According to r2SCAN+U+V (U and V by linear response), RuVF$_6$ [P$\bar{1}$] (element: V) has a DFT+U+V bandgap E$_g$ (r2SCAN functional) of 4.32 eV.
At the r2SCAN+U+V (U and V by linear response) level, LiVN2F4 [I-4] (element: V) shows a DFT+U+V bandgap E$_g$ (r2SCAN functional) of 3.93 eV.
According to r2SCAN+U+V (U and V by linear response), Ag$_3$NiF$_6$ [P2$_1$/c] (element: Ni) has a DFT+U+V bandgap E$_g$ (r2SCAN functional) of 0.86 eV.
At the r2SCAN+U+V (U and V by linear response) level, KLiCoS$_2$ [P2$_1$/c] (element: Co) shows a DFT+U+V bandgap E$_g$ (r2SCAN functional) of 3.44 eV.
At the r2SCAN+U+V (U and V by linear response) level, CuMnF$_4$ [P1] (element: Cu) shows a DFT+U+V bandgap E$_g$ (r2SCAN functional) of 3.45 eV.
At the r2SCAN+U+V (U and V by linear response) level, Li$_4$Fe$_3$VO$_8$ [R$\bar{3}$m] (element: Fe) shows a DFT+U+V bandgap E$_g$ (r2SCAN functional) of 2.50 eV.